IrSn2 (111) surface [Fm-3m, cubic], 7.3 Å thick
functional: DFT (PBEsol)
surface energy: 0.8 J m-2

HfTiS4 (010) surface [Pc, monoclinic], 11.9 Å thick
functional: DFT (PBE)
surface energy: 0.3 J m-2

Ga2PAs (110) surface [Pmc2_1, orthorhombic], 6.9 Å thick
functional: RPBE
remark: doubtful: it includes the strain energy of another functional's geometry
surface energy: 0.5 J m-2

LaAg2 (110) surface [Imma, orthorhombic], 4.0 Å thick
functional: r²SCAN+SOC
remark: doubtful: it includes the strain energy of another functional's geometry
surface energy: 1.0 J m-2

GaAl2P3 (11-20) surface [P3m1, trigonal], 3.9 Å thick
functional: revPBE
remark: doubtful: it includes the strain energy of another functional's geometry
surface energy: 0.6 J m-2

MgO [Fm-3m], (110) surface, 9.0 Å film
functional: DFT (PBEsol)
remark: doubtful: it includes the strain energy of another functional's geometry
surface energy: 2.5 J m-2
observed: MgO (Fm-3m): mean surface energy 1 J/m² (298 K, in vacuum or inert gas)

CoAl [R-3m], (10-10) surface, 6.2 Å film
functional: r2SCAN meta-GGA
remark: doubtful: it includes the strain energy of another functional's geometry
surface energy: 1.6 J m-2

stishovite (silicon dioxide), (001) surface, 5.4 Å thick
functional: PW91
remark: doubtful: it includes the strain energy of another functional's geometry
surface energy: 0.7 J m-2
observed: SiO2 (amorphous): mean surface energy 0.26 J/m² (296 K, total surface energy, anhydrous, heat of solution)

B1 scandium mononitride (110) surface, 8.0 Å thick
functional: DFT-LDA
remark: doubtful: it includes the strain energy of another functional's geometry
surface energy: 3.2 J m-2

caesium dichloroiodide (10-10) surface [R-3m, rhombohedral], 7.2 Å thick
functional: MACE-MPA-0+D3(BJ) (machine-learned potential)
surface energy: 0.2 J m-2

NaCoF4 (010) surface [Cmmm, orthorhombic], 7.1 Å thick
functional: DFT (PBEsol)
surface energy: 0.2 J m-2

NbZrCN (110) surface [P4/mmm, tetragonal], 6.7 Å thick
functional: DFT (PBE)
remark: doubtful: it includes the strain energy of another functional's geometry
surface energy: 1.4 J m-2

ZrTiGe2 (010) surface [Amm2, orthorhombic], 5.8 Å thick
functional: PET-OMAD-S (machine-learned potential)
surface energy: 1.7 J m-2

table salt (110) surface, 18.1 Å thick
functional: DFT (PBE)
surface energy: 0.3 J m-2
observed: NaCl (Fm-3m): surface energy 0.3 J/m² (experimental)

caesium oxide (11-20) surface [R-3m, rhombohedral], 10.6 Å thick
functional: MACE-MPA-0 (machine-learned potential)
surface energy: 0.2 J m-2

Al3Ag (111) surface [Pm-3m, cubic], 11.6 Å thick
functional: r2SCAN meta-GGA
remark: doubtful: it includes the strain energy of another functional's geometry
surface energy: 0.7 J m-2